First-principles data

Formula & Case & Method & Quadrupole coupling eQVzz/h of ²⁷Al [MHz] & Net spin on the atom (in its Voronoi cell) [electrons] \\
\hline
wurtzite AlN & (Ti_Al + O_N) complex, charge 0, spin 1, about Cs symmetry, nucleus: Al with 4 N at 1.84 to 1.90 Å, 3.16 Å from the atom with the most spin, mean of 2 alike & PBEsol on HSE06 geometries & -3.33 & 0.011 \\